{"compound": "BaTaP2", "space_group": "R-3m, #166", "method": "PBEsol", "density of states N(E) averaged over approximately E_F ± 0.2 eV [states/eV per atom]": 0.545, "mean carrier speed at the Fermi energy [10⁵ m/s]": 4.354, "isotropic shear modulus μ (Hill approximation) [GPa]": 52.74, "Hill-averaged Young's modulus [GPa]": 133.0, "C11 [GPa]": 148.5, "C12 [GPa]": 45.41}
{"compound": "HfPtNiZn", "space_group": "F-43m, #216", "system": "+1% biaxial strain in the (111) plane", "method": "PBEsol", "density of states N(E) averaged over approximately E_F ± 0.2 eV [states/eV per atom]": 0.563, "mean carrier speed at the Fermi energy [10⁵ m/s]": 5.121, "strain energy E_s [meV per atom]": 2.443, "mean biaxial stress (tension positive) [GPa]": 2.610}